Simulation summary

KrF2 (112)/BeS (110) stack
functional: r2SCAN+rVV10
work of separation W_sep: 1.54 J/m²
shortest distance across the interface: 1.42 Å
interface dipole (ID): 1.45 eV

KAuO2 (010) with a VB (010) overlayer
functional: r2SCAN+rVV10 with HSE06 band edges
remark: this method failed a lab check: a barrier's change between two metals on one substrate
barrier height ΦBn: 0.477 eV
barrier height ΦBp: 2.42 eV

Li2O (111) with a Na (110) overlayer
functional: r2SCAN+rVV10 with HSE06 band edges
remark: this method failed a lab check: a barrier's change between two metals on one substrate
barrier height ΦBn: 3.71 eV
barrier height ΦBp: 2.96 eV

Ni (111) on top of polar orthorhombic hafnia-structured ZrO2 (210)
functional: r2SCAN+rVV10
remark: this method failed a lab check: a work of adhesion's change between two substrates
work of separation W_sep: 1.41 J/m²
W_adh (upper limit 2 × metal surface energy): 1.41 J/m²
equilibrium contact angle: 115 deg
experiment: Ni on ZrO2: work of adhesion = 0.9 J/m² (liquid metal)

Ge (100)/TmNiSb (100) stack
functional: r2SCAN+rVV10
work of separation W_sep: 1.84 J/m²
shortest distance across the interface: 2.22 Å
interface dipole (ID): 0.732 eV

Fd-3m LuIr2(110) on Pnma YAlO3(001)
functional: r2SCAN+rVV10 with HSE06 band edges
remark: this method failed a lab check: a barrier's change between two metals on one substrate
barrier height ΦBn: 3.43 eV
barrier height ΦBp: 3.93 eV

F-43m GaN(110) on P-3m1 SrMg2Sb2(0001)
functional: r2SCAN+rVV10 with HSE06 band edges
valence-band edge of GaN above that of SrMg2Sb2: -1.67 eV
conduction-band edge of GaN above that of SrMg2Sb2: 0.0343 eV

a-Al2O3–BeTi interface
functional: r2SCAN with HSE06 band edges
remark: a learned potential made the glass; doubtful
barrier height ΦBp: 4.64 eV

P63/mmc Zr3Al3C5(0001) on C2/m Al2O3(100)
functional: r2SCAN+rVV10
remark: this method failed a lab check: work of separation
work of separation W_sep: 0.889 J/m²

WC (11-20)/Cu2MgSiSe4 (010) stack
functional: r2SCAN+rVV10
shortest distance across the interface: 1.91 Å
interface dipole (ID): -0.197 eV

MgF2 (100) on top of Ba5Sb4 (100), lattice match 3
functional: r2SCAN+rVV10 with HSE06 band edges
valence-band edge of MgF2 above that of Ba5Sb4: -6.80 eV
conduction-band edge of MgF2 above that of Ba5Sb4: 2.12 eV

Al0.25Ga0.75As0.6875P0.3125/GaAs0.125P0.875 on GaAs(001)
functional: HSE06 + SOC
conduction-band edge of GaAs0.125P0.875 above that of Al0.25Ga0.75As0.6875P0.3125: -0.241 eV
valence-band edge of Al0.25Ga0.75As0.6875P0.3125 above that of GaAs0.125P0.875: -7.93e-05 eV
computed bandgap of Al0.25Ga0.75As0.6875P0.3125: 1.86 eV
computed bandgap of GaAs0.125P0.875: 1.61 eV

Pt(001) on ZrO2(−111) (baddeleyite structure)
functional: r2SCAN+rVV10
remark: this method failed a lab check: a work of adhesion's change between two substrates
work of separation W_sep: 1.39 J/m²
W_adh (upper limit 2 × metal surface energy): 1.39 J/m²
equilibrium contact angle: 116 deg

Ca (110)/ZnO (11-20) stack
functional: r2SCAN+rVV10
shortest distance across the interface: 2.17 Å
interface dipole (ID): -1.48 eV

CaGa2Pt4 [No. 136]
functional: r2SCAN meta-GGA
ρ: 13.24 g/cm3
energy above the convex hull of competing phases: 29 meV atom⁻¹
cohesive energy (E_coh): 5.18 eV atom⁻¹
DOS at the Fermi level: 0.37 per eV per atom

tetragonal GeO2 (100) with a NbP (001) overlayer
functional: r2SCAN+rVV10 with HSE06 band edges
remark: this method failed a lab check: a barrier's change between two metals on one substrate
barrier height ΦBn: 0.0370 eV
barrier height ΦBp: 3.71 eV